DFT results

* initially bare amorphous HfO2, with O replaced by 2 Cl at 2.5 per nm², recoil ejection of HfCl from the surface, outward-normal kick to the whole HfCl group incl. shared ligands, 3 Hf-O, 3 Hf-Cl and 1 Cl-Hf bonds to the surface, Hf 3.63 Å below the highest atom, 1.19 nm² cell, 0 K, one trajectory, 19.79 eV recoil, departing fragment = kicked atoms plus ligands that stayed on them, minus any that broke away: r2SCAN molecular dynamics (remark: may be off, as the trajectory didn't conserve energy well; a learned potential made the glass) out-of-plane kinetic energy of the departing fragment at 13.94 fs 17.03 eV, out-of-plane kinetic energy of the departing fragment at 25.82 fs 13.62 eV, out-of-plane kinetic energy of the departing fragment at 40.99 fs 10.25 eV, out-of-plane kinetic energy of the departing fragment at 58.67 fs 7.84 eV, out-of-plane kinetic energy of the departing fragment at 79.24 fs 5.88 eV, out-of-plane kinetic energy of the departing fragment at 103.26 fs 4.12 eV